First-principles data

Within r²SCAN+rVV10, PdCs2Po2 in #71 is found to have an electron effective mass m_n* (density of states) of 1.8 m_e, a conduction-band effective DOS at 300 K of 6.1e+19 per cm³, an energy separation between the two lowest conduction bands of 2.12 eV, a hole effective mass m_h* of 0.57 m_e, a hole DOS mass m_dh of 1.7 m_e and a valence band effective density of states N_v at 300 K of 5.5e+19 per cm³.
Within r2SCAN meta-GGA, Ga8RuZr2 in #123 is found to have a volume of 17 Å³/atom.
Ag2BaSiO4 in #121 was studied in HSE06 hybrid DFT, where its calculated smallest valence-to-conduction band separation at the same k-point equals 3.19 eV and its calculated band gap in the presence of spin-orbit coupling equals 2.06 eV.
Within r2SCAN meta-GGA, Ba2LuO3Br in P4/nmm is found to have a splitting of the top two valence bands of 0.00 eV.
Within r2SCAN meta-GGA, WCoLa3O6S3 in #176 is found to have an absolute value of the nuclear quadrupole coupling constant of oxygen of 2.29 MHz, a highest ν_NQR(O) of 0.614 MHz, an electric field gradient V_zz at S of -9.67 ×10²¹ V/m², an EFG asymmetry parameter η at the S site of 0.21, an absolute value of the nuclear quadrupole coupling constant of sulfur of 16.2 MHz and a highest ν_NQR(S) of 8.17 MHz.
Within r²SCAN+U, VAlAsO6 in #102 is found to have an incompressibility of 251 GPa.
Ta2Ca2O6F in #227 was studied in r2SCAN meta-GGA, where its optical reflectivity R at 450 nm equals 14 %, its optical reflectivity R at 550 nm equals 12 %, its optical reflectivity R at 633 nm equals 11 % and its optical reflectivity R at 650 nm equals 11 %.
RhHfLa in #129 was studied in r2SCAN meta-GGA, where its optical reflectivity R at 450 nm equals 51 %, its optical reflectivity R at 550 nm equals 46 %, its optical reflectivity R at 633 nm equals 52 % and its optical reflectivity R at 650 nm equals 52 %.